Simulation summary

Formula; Space group; Case; Functional; Remark; Result; expt.
HfTi2VSe8; P2/m, monoclinic; -; rVV10; -; lowest zone-center optical phonon frequency (negative if imaginary) 68.87 cm⁻¹; -
Mn4AlSnC2; P-6m2, hexagonal; -; DFT (PBEsol); not the ground state; "DOS within ~0.2 eV of EF 0.674 states/eV per atom; spin polarization near the Fermi level -24.23 %; modulus of rigidity (Hill average) 88.24 GPa; Young's modulus E in the Hill approximation 225.0 GPa; elastic stiffness coefficient c11 291.8 GPa; elastic stiffness coefficient c12 114.4 GPa"; -
Nb4VN5; P-6m2, hexagonal; neutral vanadium vacancy (Vac_V), 40 atoms per supercell; DFT (PBEsol); -; "DOS within ~0.4 eV of EF 0.286 states/eV per atom; spin polarization near the Fermi level 15.22 %; net spin magnetization integrated over the cell 1.411 μB; maximum local spin moment 0.364 μB"; -
Pt2AgGa2; P4/mbm, tetragonal; neutral Pt on the Ag site (PtAg), 30 atoms per supercell; r2SCAN meta-GGA; -; DOS within ~0.4 eV of EF 0.218 states/eV per atom; -
Rb2KOCl; Cmcm; (110) surface, 15.8 Å film; HSE06 hybrid DFT; -; calculated energy band gap 1.8 eV; -
SbAs2Se6; C2/c; -; DFT (PBEsol); -; lowest zone-center optical phonon frequency (negative if imaginary) 39.57 cm⁻¹; -
ordered La2Br2.5Cl0.5(010); C2/m, monoclinic; 4.0 Å thick film; DFT (PBEsol); -; conduction band minimum below the vacuum level 2.4 eV; -
Ba2Cu4SnGe3; P-4m2; -; BEEF-vdW; -; DOS within ~0.4 eV of EF 0.512 states/eV per atom; -
MoRu3Si2; P4/mmm, tetragonal; Mn substituting for Ru (MnRu) (13-fold site), 1 out of 12; r2SCAN meta-GGA; -; ΔE_sub 1.1 eV; -
Ti2ZnN MAX phase; -; Si substituting for Zn (SiZn), 1 out of 8; r2SCAN+D3(BJ)-ATM; -; DOS within ~0.4 eV of EF 0.449 states/eV per atom; -
La2ScZn3Ga4; C222, orthorhombic; Ag substituting for Zn (AgZn) (4-fold site), 1 out of 9; r2SCAN meta-GGA; -; DOS within ~0.4 eV of EF 0.415 states/eV per atom; -
SnGe5S3Te3; P1, triclinic; Al substituting for Ge (AlGe) (site 3 of 5), 1 out of 10; PET-OMat-S (machine-learned potential); -; ΔE_sub -0.6 eV; -
L12 Fe3Ge; -; -; MACE-MPA-0 (machine-learned potential); -; ΔEf -0.1 eV/atom; -
rutile vanadium(IV) oxide(101); -; 7.2 Å thick film; r2SCAN meta-GGA; -; "DOS within ~0.2 eV of EF 0.214 states/eV per atom; spin polarization near the Fermi level 100 %; maximum local spin moment 1.472 μB"; -
In5As2Sb3; C2/m; (110) surface, 7.8 Å film; HSE12s; -; calculated energy band gap 0.0 eV; "bulk InAs0.4Sb0.6 (alloy, F-43m): optical gap 0.1 eV (298 K, approximate composition of gap minimum; may be raised by Moss-Burstein shift, optical absorption)"
Pt3Pd7; P-1; In substituting for Pd (site 1 of 4), 1 in 21; SOGGA11; -; DOS within ~0.4 eV of EF 1.522 states/eV per atom; -